Simulation summary

We ran RPBE on one Rh adatom at the A step of Pt(111), the step with a square microfacet (remark: the same calculation in r2SCAN+rVV10 missed its lab check on barriers; functionals disagree on its spin) and found that its hop barrier on the terrace at the top of the step is 0.192 eV, its E_d for hopping along the lower side of the step edge is 0.778 eV, its barrier for adatom descent by rolling over the step edge, from the upper-edge site is 0.489 eV, its Ehrlich–Schwöbel barrier via hopping (saddle-point energy at the step minus that on the terrace) is 0.074 eV, its activation energy for step descent via the exchange mechanism, starting at the upper edge is 0.203 eV and its saddle-point energy for step descent by exchange relative to the terrace-diffusion saddle point is -0.213 eV.
When a single Mo adatom at an A step (with a square microfacet) of Os(0001) is calculated with r2SCAN+rVV10 (remark: this method missed its lab check on barriers), the hop barrier on the terrace at the top of the step is 0.678 eV, the E_d for hopping along the lower side of the step edge is 1.463 eV, the barrier for adatom descent by rolling over the step edge, from the upper-edge site is 1.045 eV, the Ehrlich–Schwöbel barrier via hopping (saddle-point energy at the step minus that on the terrace) is 0.381 eV, the activation energy for step descent via the exchange mechanism, starting at the upper edge is 1.035 eV and the saddle-point energy for step descent by exchange relative to the terrace-diffusion saddle point is 0.372 eV.
We ran RPBE on a single Nb adatom at a B step (with a triangular microfacet) of Al(111) (remark: the same calculation in r2SCAN+rVV10 missed its lab check on barriers; a lower site may have been missed; the adatom is metastable, as it's lower once it enters or rearranges the surface; it may sink or react before it hops) and found that its hop barrier on the terrace at the top of the step is 0.117 eV.